compound, space group, case, functional, Bader charge of the Be atom (defect charge 0) [e]
Ge4Se3S, P-1, "Be on Ge's site, an ordered alloy, on the 2i site with 1 S + 2 Se neighbours at a mean 2.53 Å", r2SCAN+rVV10, 1.65